Calculated properties

BaMoO4(112)/BiF3(101) by r2SCAN+rVV10 with HSE06 band edges (remark: this method missed its lab check) -> CBO (BaMoO4 relative to BiF3) 0.74 eV
I41/amd ScVO4(110) on Fm-3m PbS(100) by r2SCAN+rVV10 with HSE06 band edges (remark: this method missed its lab check) -> CBO (ScVO4 relative to PbS) -0.11 eV